Simulation summary

1. GeOF<sub>2</sub> [C2/c, #15]: r2SCAN+D4 ΔH<sub>f</sub> -2.23 eV/atom